4H-SiC (P63mc), Pt on Si's site, 4H polytype, charge -2, spin 1, on the hexagonal site of Si, about C3v symmetry, nucleus: C with 3 Si at 1.82 to 1.83 Å and 1 Pt at 2.09 Å, 2.09 Å from the atom with the most spin, mean of 3 alike / r2SCAN on HSE06 geometries (remark: the ground state is unsure; in a test radical the isotropic part was over 25% off the all-electron value) / isotropic ¹³C hyperfine coupling a: 17.9 MHz / axial ¹³C hyperfine coupling b (A∥ = a + 2b): 8.66 MHz
diamond (carbon), point defect Hg_C, charge +1, spin 3/2, about Td symmetry, nucleus: C with 4 C at 1.49 to 1.56 Å, 1.49 Å from the atom with the most spin, mean of 12 alike / r2SCAN on HSE06 geometries (remark: in a test radical the isotropic part was over 25% off the all-electron value) / isotropic ¹³C hyperfine coupling a: -4.94 MHz / axial ¹³C hyperfine coupling b (A∥ = a + 2b): 0.74 MHz
α-Al2O3 (R-3c), C on O's site next to La on Al's site, charge +1, spin 1/2, about C1 symmetry, nucleus: C with 1 O at 1.45 Å, 3 Al at 1.94 to 2.26 Å and 1 La at 2.38 Å, part of the defect and with the most spin / DD-PBE0 on HSE06 geometries (remark: this charge is never the stable one) / isotropic ¹³C hyperfine coupling a: 58.2 MHz / axial ¹³C hyperfine coupling b (A∥ = a + 2b): 63.9 MHz / net spin on the atom (in its Voronoi cell): 0.609 electrons
h-BN (P63/mmc), C on N's site next to C on N's site, at the measured lattice, charge -1, spin 1/2, about C2v symmetry, nucleus: C with 3 B at 1.48 to 1.50 Å, part of the defect and with the most spin, mean of 2 alike / DD-PBE0 on HSE06 geometries / isotropic ¹³C hyperfine coupling a: 14.4 MHz / axial ¹³C hyperfine coupling b (A∥ = a + 2b): 30.2 MHz / net spin on the atom (in its Voronoi cell): 0.334 electrons
β-gallium(III) oxide (C2/m, No. 12), point defect C_O, charge -1, spin 1/2, on the O site with 3 Ga at a mean 1.87 Å, about Cs symmetry, nucleus: C with 3 Ga at 1.87 to 1.90 Å, part of the defect and with the most spin / DD-PBE0 on HSE06 geometries / isotropic ¹³C hyperfine coupling a: 82.5 MHz / axial ¹³C hyperfine coupling b (A∥ = a + 2b): 69.5 MHz / net spin on the atom (in its Voronoi cell): 0.810 electrons
Si (silicon), Te_Si-C_Si, charge +1, spin 1/2, about C3v symmetry, nucleus: C with 3 Si at 1.92 Å, part of the defect and with the most spin / r2SCAN on HSE06 geometries (remark: sensitive to the k-mesh; rough, as it's sensitive to the k-mesh; in a test radical the isotropic part was over 25% off the all-electron value) / isotropic ¹³C hyperfine coupling a: 132 MHz / axial ¹³C hyperfine coupling b (A∥ = a + 2b): 53.9 MHz
baddeleyite (zirconium dioxide), Hf_Zr-C_O, charge -1, spin 1/2, on the O site with 4 Zr at a mean 2.21 Å, about C1 symmetry, nucleus: C with 3 Zr at 2.17 to 2.27 Å and 1 Hf at 2.23 Å, part of the defect and with the most spin / PBEsol on HSE06 geometries (remark: this charge is never the stable one) / isotropic ¹³C hyperfine coupling a: 30.3 MHz / axial ¹³C hyperfine coupling b (A∥ = a + 2b): 52.9 MHz / net spin on the atom (in its Voronoi cell): 0.637 electrons